Computed values

Crystal; Symmetry; Case; Method; Remark; Result
AlGaO₃; R3c, #161; point defect Cd_Ga, substitution level 1/8; GGA-PBEsol; -; "total spin magnetic moment of the cell 1 μB; maximum local spin moment 0.099 μB"
ZnCdMgTe₃(101̄0) surface; P6₃mc, #186; d_slab = 3.9 Å; DFT-LDA; doubtful: it includes the strain energy of another functional's geometry; surface energy γ 0.37 J m⁻²
Cd₈TeSe₇; P3m1, #156; -; PW91; doubtful: it includes the strain energy of another functional's geometry; excess enthalpy over a mechanical mixture of P63mc CdTe and P63mc CdSe 5.397 meV/atom
Ge₂TeS; Pm, #6; -; GGA-PBEsol; -; excess enthalpy over a mechanical mixture of R3m GeTe and R3m GeS 57.56 meV/atom
NiAs-type nickel bismuthide(112̄0) surface; -; d_slab = 4.1 Å; GGA-PBE; -; work function Φ 3.75 eV
Ga2Al2Sb3As; Cm; -; GGA-PBE; -; excess enthalpy over a mechanical mixture of Cm GaAlSb₂ and Cm GaAlAs₂ 18.82 meV/atom
cubic aluminum arsenide(110) surface; -; d_slab = 8.1 Å; GGA-PBE; -; surface energy γ 0.70 J m⁻²
Al₂InScN₄; R3m, #160; point defect C_N (next to 3 Al and 3 In), substitution level 1/16; B3LYP; -; "computed width of the largest electronic gap close to E_F 1.577 eV; computed electronic gap between occupied and empty levels 0.000 eV; total spin magnetic moment of the cell 1 μB; maximum local spin moment 0.306 μB"